Simulation summary

## F-terminated Ge(110) with one F per top-layer Ge atom, etch step F(g) → F (on the site's own Ge), with the surface's Ge-Ge (the named bond) parted (the first reaction of F• near the Ge-Ge chain bond of (*Ge)(*GeF)GeF2; once the site has reacted with 1 F2), 1.36 nm² surface cell
r2SCAN+rVV10 results
length of the newly formed Ge-F bond in the product: 1.72 angstrom